Within r²SCAN+rVV10, the (111) surface of C8O4Se2 (Pnnm) is found to have a surface energy per unit area of 0.2 J/m2.
Within r2SCAN, rhombohedral BiAuO2 (#166) is found to have an electronic contribution to the dielectric constant from r2SCAN of 6.25.
Within DD-r²SCANH with spin-orbit coupling, orthorhombic Cu8GeS6 is found to have a DD-r2SCANH minimum direct gap minus fundamental gap of 0.00 eV.
Within r²SCAN+rVV10, orthorhombic Ba2SiO4 is found to have an energy of the next band above the CBM at the same k-point, relative to the CBM of 0.26 eV, a minimum splitting between the top two valence bands near the VBM of 0.00 eV, a minimum eigenvalue of the hole effective-mass tensor of 1.52 mₑ, a maximum eigenvalue of the hole effective-mass tensor of 28.73 mₑ, a splitting between the spin-up and spin-down valence band maxima of 0.00 eV and an energy separation between the highest and second-highest valence bands at the VBM k-point of 0.09 eV.